Q: What does r2SCAN on r2SCAN+rVV10 geometries give for a free-standing HfO₂ slab (parent phase: polar orthorhombic Pca21, orientation: (001), cation layers: 6) (polar axis ∥ c, HCl coverage of 2 per 26 Å² cell on each face, face signs from as-cut P) (remark: not checked against measurements)?
A: The energy of the crystal that it was cut from relative to the bulk monoclinic (P21/c) phase is 61.7 meV per cation.

Q: What does HSE06 on r2SCAN+rVV10 geometries give for a freestanding (110)-oriented tetragonal Hf₀.₅Zr₀.₅O₂ (P42/nmc) thin film with a thickness of 6 cation layers (indexed on a 3.6 × 3.6 × 5.2 Å cell, Hf and Zr in alternate planes, with 1 × (3 O replaced by 2 N) on each face per 26 Å² cell) (remark: not checked against measurements)?
A: The energy of the crystal that it was cut from relative to the bulk monoclinic (P21/c) phase is 124.8 meV per cation.